First-principles data

| Compound | Space group | Method | Result |
|---|---|---|---|
| rhombohedral perovskite AlBiO$_3$ | - | r2SCAN+rVV10 | binding energy of a hydrogen-like acceptor 19.52 meV; orbital radius of a hydrogen-like acceptor 7.2 Å; binding energy of a hydrogen-like donor 2.72 meV; orbital radius of a hydrogen-like donor 53.5 Å; static permittivity that screens a point charge 50.2 |
| H$_6$MgNa$_2$Zn | R-3, rhombohedral | r²SCAN | binding energy of a hydrogen-like acceptor 81.89 meV; orbital radius of a hydrogen-like acceptor 5.0 Å; binding energy of a hydrogen-like donor 18.84 meV; orbital radius of a hydrogen-like donor 22.6 Å; static permittivity that screens a point charge 17.0 |
| Ba$_2$H$_6$LiNa | Fm-3m, cubic | r²SCAN | binding energy of a hydrogen-like acceptor 29.82 meV; orbital radius of a hydrogen-like acceptor 13.1 Å; binding energy of a hydrogen-like donor 22.01 meV; orbital radius of a hydrogen-like donor 17.8 Å; static permittivity that screens a point charge 18.3 |
| O$_4$SnZr | Cmmm, orthorhombic | r²SCAN | binding energy of a hydrogen-like acceptor 133.08 meV; binding energy of a hydrogen-like donor 21.29 meV; orbital radius of a hydrogen-like donor 18.3 Å; static permittivity that screens a point charge 18.3 |